Simulation summary

cubic CrRh3 [No. 221] was studied in hybrid DFT (HSE06) (remark: doubtful), where its net spin moment equals 0.49 Bohr magnetons per atom.